formula	case	functional	surface energy γ [J/m2]
thorite (ThSiO₄)	(110)-oriented surface, slab thickness = 10.1 Å	r²SCAN	1.3